DFT results

MnRu<sub>3</sub> (P4/mmm) by rSCAN (remark: doubtful) -> average DOS within approximately ±0.2 eV of the Fermi level 1.228 states/eV per atom, Fermi-surface average of v<sub>F</sub> 4.528 10⁵ m/s
KLiTaNbO6 (R3) by DFT (PBEsol) -> mean atomic volume 13.1 Å^3/atom
hexagonal Mg2Ni (P6222), -1% uniaxial strain along [0001] by PW91 -> calculated energy band gap 0.00 eV
ordered BaZr<sub>0.5</sub>Ti<sub>0.5</sub>O<sub>3</sub> (Fm-3m), at 2.5 GPa by DFT (PBE) -> lowest optical-branch frequency at the BZ center (negative for an imaginary mode) 114.2 1/cm, ε<sub>∞</sub> (isotropic average) 5.623, long-wavelength index of refraction (isotropic average) 2.371, linear birefringence (e-ray index minus o-ray index) 0.000